Calculated properties

| Formula | Symmetry | Case | Method | DOS near E_F (about ±0.2 eV) [states/eV per atom] | Polarization-averaged intraband plasma energy [eV] | Basal-plane Drude plasma energy ħω_p [eV] | c-axis Drude plasma frequency [eV] | Direction-averaged ρλ [10⁻¹⁶ Ω m²] | (ρλ)_ab [10⁻¹⁶ Ω m²] |
|---|---|---|---|---|---|---|---|---|---|
| TaTiNbN3 | #107 | on the lattice of HfTiNbN3 | DFT-PBEsol | 0.447 | 8.910 | 9.459 | 7.697 | 5.287 | 4.771 |